Simulation summary

In the lab, unstrained SiC (3C, F-43m) shows a hole mass of 0.45 m_e.
Task: estimate the r2SCAN meta-GGA result for 3C-SiC (space group F-43m) (uniaxially strained by -1% along [110]).
Answer: hole mass (harmonic mean over directions) 0.483 m_e, energy relative to the unstrained cell 1.629 meV/atom and uniaxial stress, positive in tension -4.979 GPa